Calculated properties

## SrZnOSe [P2_12_12_1, no. 19]
r2SCAN results
E above hull: 53 meV atom⁻¹
energy of cohesion: 4.11 eV atom⁻¹
D_calc: 5.07 g/cm3